First-principles data

At the PET-OMAD-S (machine-learned potential) level, CaMgAu$_2$ [R-3m] shows an atomic volume of 21.2 A^3/atom.
At the DFT-HSE06 level, YAuSi [P31m] shows a density of states within about 0.4 eV of the Fermi energy of 0.136 states/eV per atom.
At the HLE17 level, Na$_2$PdZnO$_4$ [P2/m] (remark: doubtful) shows a hole effective mass (harmonic mean over directions) of 1.715 m_e.
According to DFT-r2SCAN, Ti$_4$CSb$_2$P [P-3m1] has a unit cell dimension a of 3.412 Å and a c of 13.03 Å.